Computed values

When O interstitial near the amorphous SiO2/amorphous InGaZnO4 interface (in a-InGaZnO4, 6.2 Å from interface 2, bonded to 1 In, 1 O and 1 Zn for q = +2, to 2 Ga, 1 In and 1 Zn for q = -2) is calculated with HISS (remark: one site in one model; the defect moves or rebonds away from this site; not converged with the cell's size; an unsure charge correction; the same calculation in HSE06 missed its lab check), the (+2/0) charge transition level above the VBM of amorphous InGaZnO4 is 1.79 eV.

We ran HSE06 on nitrogen on the oxygen site near the interface of a-Al2O3 on a-InGaZnO4 (2.7 Å deep in a-InGaZnO4, measured from interface 2) (remark: one site in one model; the glass itself may hold the carrier; includes a wider rearrangement of the stack; this method missed its lab check) and found that its (+2/-1) charge transition level above the VBM of amorphous InGaZnO4 is 2.03 eV.